First-principles data

formula  space group  system  theory  remark  result
GeSeTe  C2/m  -  r²SCAN+rVV10  -  E_f -0.06 eV atom⁻¹
YAl3Si2O10  Pnn2  -  DFT-PBEsol  -  E_f -3.00 eV atom⁻¹
NbTiMo4  Cmm2  -  DFT-PBEsol  -  longitudinal wave velocity of the polycrystalline aggregate 6.094 km/s; speed of sound (shear waves, polycrystal) 3.037 km/s; ΘD (elastic) 405.4 K
SiSSe  C2/m  (001) in-plane biaxial strain of -4.5%  r²SCAN+D3(BJ)  without LO-TO splitting  highest phonon wavenumber at q = 0 (without LO–TO splitting) 600 cm-1
Pb3HgS2Se2  R3m  -  r²SCAN+SOC  -  E_f -0.44 eV atom⁻¹
Sc2Se2Te  Immm  +1.5% equibiaxial strain in (100), other strain components zero  r²SCAN+rVV10  -  calculated smallest direct gap 1.548 eV
Cu3Au-type Pt3In  -  -  RPA@r²SCAN  -  E_f -0.46 eV atom⁻¹
Sb3AsS2Se4  Cm  -  rVV10  -  incompressibility 34 GPa
c-Zr3N4  I-43d  -1% biaxial strain in the (001) plane  hybrid DFT (HSE06)  -  frequency of the lowest Γ-point optical mode (negative values denote imaginary frequencies) 137.7 cm-1
V2Mo3  R-3m  -  DFT (r2SCAN)  -  frequency of the lowest Γ-point optical mode (negative values denote imaginary frequencies) 211.6 cm-1
V2MoN3  R32  using the Ta2MoN3 cell parameters  HSE12s  -  calculated energy band gap 0.00 eV
Sr4Te3  R-3m  at p = 1.5 GPa  DFT (r2SCAN)  without LO-TO splitting  highest phonon wavenumber at q = 0 (without LO–TO splitting) 159 cm-1
SrZnAsI  R-3m  using the CaZnAsI cell parameters  HSE06+D3  -  average nearest-neighbor distance 2.839 angstrom; avg. NN distance at the Sr site (6 neighbors) 3.135 angstrom
BaNiSn2  R-3m  -  DFT (r2SCAN)  -  E_f -0.50 eV atom⁻¹
NiCuTe  P4/nmm  -  MACE-MPA-0 (machine-learned potential)  -  volume 16.2 Å^3/atom
BaYAu2  P4/mmm  -  LAK  -  calculated energy band gap 0.00 eV